formula, space group, method, crystallographic density D_x [g/cm^3], ΔE vs. competing phases [meV per atom], expt.
CsPrTe3Zn, "Cmcm, no. 63", DFT (r2SCAN), 5.12, -5, "density = 5.379 g/cm³ (orthorhombic, 153 K, calculated from X-ray cell)"